Computed values

[PBEsol] W2VC2Si (space group Amm2): energy of formation = -0.14 eV/atom